Computed values

Compound & Space group & System & Method & Longest Hf–neighbour distance in the first coordination sphere [angstrom] & Mean lateral strain ε_lat [%] \\
\hline
HfZr₂VN₄ & No. 25 & under uniaxial strain of -2.4% in the [010] direction & PBE & 2.262 & 0.446 \\